Computed values

optB88-vdW//rev-vdW-DF2 predicts that dissociation of adsorbed CH<sub>2</sub>NH<sub>2</sub> into CH<sub>2</sub>NH* and H* on Si-terminated TaSi<sub>2</sub>(10-12) (remark: not checked against measurements; the surface itself rearranges) has a reaction energy with each species adsorbed separately of -0.09 eV.
r2SCAN + a Boltzmann size-effect model gives PdCd [P4/mmm] (J ⟂ [001] within the (110) surface plane, single crystal, Fuchs-Sondheimer-type diffuse surfaces with p = 0) (remark: not checked against measurements; its bulk resistivity comes from a calculation that missed its lab check) a thin-film resistivity at 295 K and 5 nm thickness of 8.40 uOhm cm, a thin-film resistivity at 295 K and 10 nm thickness of 6.52 uOhm cm and a thin-film resistivity at 295 K and 20 nm thickness of 5.42 uOhm cm.